Simulation summary

| Crystal | Space group | Case | Functional | Remark | Result |
|---|---|---|---|---|---|
| TiCo2As2 | P-3m1, #164 | - | r2SCAN meta-GGA | - | electronic density of states near the Fermi level (within about 0.4 eV) 0.788 states/eV per atom |
| SrAg2SeTe | P3m1 | neutral Sr vacancy, 30-atom cell | HSE06 hybrid DFT | doubtful | net spin magnetic moment per cell 0.500 μ_B; maximum site-projected spin moment 0.088 μ_B |
| Ga4Al4Te3SeS4 | P3m1, #156 | - | rev-vdW-DF2 | - | ΔE_f -0.6 eV per atom |
| Ta5W4Pt(110) surface | P4/mmm, #123 | t_film = 4.6 Å | r2SCAN meta-GGA | - | electronic density of states near the Fermi level (within about 0.2 eV) 1.065 states/eV per atom |
| Li3NbO4 | I-43m | P substituting for O (next to 5 Li and 1 Nb), 1 in 16 | HSE06 hybrid DFT | - | average distance from the impurity site to the 6 nearest atoms 2.416 Å; relative variation of the volume per atom 9.702 % |
| BaTa2O6(11-20) surface | P-31m, #162 | t_film = 10.7 Å | DFT (PBEsol) | - | IP 7.1 eV |
| Ni2CuAl | R-3m, #166 | Si at the Al position (SiAl), doped with 25% silicon | DFT-LDA | - | electronic density of states near the Fermi level (within about 0.4 eV) 1.051 states/eV per atom; maximum site-projected spin moment 0.026 μ_B |
| ordered NbAs0.375P0.625 | Pmm2, #25 | - | DFT (PBEsol) | - | ΔE_f -1.0 eV per atom |
| Sc3Cu4Ge4 | Immm, #71 | Li at the Cu position (LiCu), doped with 25% lithium | OFR2 | - | electronic density of states near the Fermi level (within about 0.4 eV) 0.257 states/eV per atom |
| KInH(11-20) surface | R-3m, #166 | t_film = 7.6 Å | r2SCAN meta-GGA | - | E_vac − E_F 2.7 eV |
| enargite Cu3AsS4 | - | Fe at the As position (FeAs), site fraction 1/4 | HSE06 hybrid DFT | - | substitution energy 0.1 eV |
| Fe5Pt3PdNi | P4mm | - | DFT (PBEsol) | - | ΔE_f -0.1 eV per atom |
| Zr2Cu | I4/mmm | (110) surface, 4.5 Å film | DFT (PBEsol) | - | E_vac − E_F 4.0 eV |
| MgScGa | P31m | Cd substituting for Ga (next to 6 Mg and 3 Sc), 1 in 9 | r2SCAN meta-GGA | - | electronic density of states near the Fermi level (within about 0.4 eV) 0.348 states/eV per atom |
| Mg3MnO4 | Cmmm | Al substituting for Mn, 1 in 8 | PBEsol+DMFT | - | largest persistent d-electron local moment in the paramagnet 4.845 μ_B; highest instantaneous on-site magnetic moment of the d electrons 4.861 μ_B |
| Zn2WO4(001) surface | C2/c, #15 | t_film = 6.5 Å | DFT (PBEsol) | doubtful: the cells may differ in a second way, such as a distortion that only some of them made, so their differences needn't come from the stated change | electron affinity χ 3.6 eV |